Simulation summary

Within r2SCAN+U+rVV10, MnSb₂F₈ (space group #12) is found to have a mean spins with what they induce (Mn) of 5 μB.

Ba₄Au₂AsP (space group #10) was studied in r2SCAN+rVV10, where its electron mass (at 4° from the normal to the bc plane) equals 0.29 m_e, its electron mass (along b) equals 0.39 m_e and its electron mass (at 4° from c) equals 0.41 m_e.